formula & space group & functional & result \\
\hline
Tl-2201 (Tl$_{2}$Ba$_{2}$CuO$_{6}$) & I4/mmm & r2SCAN meta-GGA & E$_{compound}$ − E$_{competing}$ phases 0 meV per atom \\
La$_{3}$Sn & Pm$\bar{3}$m & r2SCAN+rVV10 & E$_{compound}$ − E$_{competing}$ phases -19 meV per atom \\
BiSbAs & P3m1 & r2SCAN+rVV10 & E$_{compound}$ − E$_{competing}$ phases 16 meV per atom \\
ordered Ga$_{0.5}$Al$_{0.5}$WO$_{4}$ & Cm & r2SCAN meta-GGA & E$_{compound}$ − E$_{competing}$ phases 1 meV per atom \\
NaLi4CuN2 & Immm & r2SCAN meta-GGA & E$_{compound}$ − E$_{competing}$ phases 34 meV per atom \\
Na$_{3}$VO$_{4}$ & P2$_{1}$ & r2SCAN meta-GGA & E$_{compound}$ − E$_{competing}$ phases 13 meV per atom \\
PtHfSe$_{2}$S$_{2}$ & R$\bar{3}$m & r2SCAN+D4 & E$_{compound}$ − E$_{competing}$ phases 11 meV per atom \\
Sr$_{2}$SnSe$_{3}$ & Imm2 & r2SCAN+rVV10 & E$_{compound}$ − E$_{competing}$ phases 34 meV per atom \\
Ta$_{2}$BS$_{2}$ & P$\bar{3}$m1 & r2SCAN meta-GGA & E$_{compound}$ − E$_{competing}$ phases 45 meV per atom \\
CaGa2Br5Cl & P212121 & r2SCAN meta-GGA & E$_{compound}$ − E$_{competing}$ phases 15 meV per atom; cohesive energy E$_{c}$ 3.15 eV/atom \\
Y$_{2}$Se$_{3}$Br & Immm & rev-vdW-DF2 & E$_{compound}$ − E$_{competing}$ phases 43 meV per atom \\
SbBr3 & R3 & r2SCAN+D3 & E$_{compound}$ − E$_{competing}$ phases 21 meV per atom \\
Ta$_{2}$NbN$_{5}$ & Cmcm & r2SCAN meta-GGA & E$_{compound}$ − E$_{competing}$ phases 5 meV per atom \\
ordered Hf$_{0.5}$Zr$_{0.5}$F$_{4}$ & P$\bar{4}$ & r2SCAN meta-GGA & E$_{compound}$ − E$_{competing}$ phases 56 meV per atom \\
Na5Li2P5O16 & Cc & r2SCAN+rVV10 & E$_{compound}$ − E$_{competing}$ phases 34 meV per atom \\
Cs$_{2}$Nb$_{3}$Sn$_{5}$Br & R$\bar{3}$m & r2SCAN meta-GGA & E$_{compound}$ − E$_{competing}$ phases 116 meV per atom; total DOS at the Fermi energy 0.41 per eV per atom \\
LuRh$_{3}$B$_{2}$ & P6/mmm & r2SCAN+rVV10 & E$_{compound}$ − E$_{competing}$ phases 1 meV per atom; total DOS at the Fermi energy 0.34 per eV per atom \\
Ba$_{2}$(OH)$_{3}$I & P$\bar{6}$2m & r2SCAN+rVV10 & E$_{compound}$ − E$_{competing}$ phases 11 meV per atom \\
MoB$_{4}$ & R$\bar{3}$m & r2SCAN meta-GGA & E$_{compound}$ − E$_{competing}$ phases 48 meV per atom; total DOS at the Fermi energy 0.16 per eV per atom \\
cubic Na$_{3}$PSe$_{4}$ & - & r2SCAN meta-GGA & E$_{compound}$ − E$_{competing}$ phases -21 meV per atom \\
Hg$_{3}$PoF$_{6}$ & R$\bar{3}$ & optB86b-vdW & E$_{compound}$ − E$_{competing}$ phases 58 meV per atom \\
YPd$_{2}$Be$_{2}$ & I4/mmm & r2SCAN meta-GGA & E$_{compound}$ − E$_{competing}$ phases 60 meV per atom; total DOS at the Fermi energy 0.46 per eV per atom \\
NiHfS$_{2}$ & P3m1 & r2SCAN meta-GGA & E$_{compound}$ − E$_{competing}$ phases 37 meV per atom \\
LiAlCl4 & P2/c & r2SCAN+rVV10 & E$_{compound}$ − E$_{competing}$ phases 50 meV per atom \\
BaNb$_{6}$O$_{16}$ & Amm2 & r2SCAN meta-GGA & E$_{compound}$ − E$_{competing}$ phases 23 meV per atom \\
La$_{4}$Th & I4/m & r2SCAN meta-GGA & E$_{compound}$ − E$_{competing}$ phases 36 meV per atom; total DOS at the Fermi energy 1.63 per eV per atom \\
ScAuSi & P$\bar{6}$m2 & r2SCAN meta-GGA & E$_{compound}$ − E$_{competing}$ phases -58 meV per atom; total DOS at the Fermi energy 0.12 per eV per atom \\
KSrAs & Pnma & r2SCAN+rVV10 & E$_{compound}$ − E$_{competing}$ phases -52 meV per atom \\
RbInBr$_{2}$ & P4/nmm & r2SCAN+rVV10 & E$_{compound}$ − E$_{competing}$ phases 39 meV per atom \\
Li$_{3}$(NH$_{2}$)$_{2}$Br & Immm & HSE06+D3 & E$_{compound}$ − E$_{competing}$ phases 46 meV per atom \\
ZrNb2O6F2 & Cmm2 & r2SCAN meta-GGA & E$_{compound}$ − E$_{competing}$ phases 92 meV per atom \\
Tl2PdBr6 & R-3 & r2SCAN+rVV10 & E$_{compound}$ − E$_{competing}$ phases -43 meV per atom \\